## Ti3Sn [Pm-3m]
AM05 results
N(E) within ~0.4 eV of E_F: 1.505 states/eV per atom

## AgAuC2O6 [R-3], 1 + 1 superlattice
rSCAN results
remark: doubtful: the average over energy may be far from the value at the Fermi level itself, and can even change the other way
N(E) within ~0.4 eV of E_F: 0.493 states/eV per atom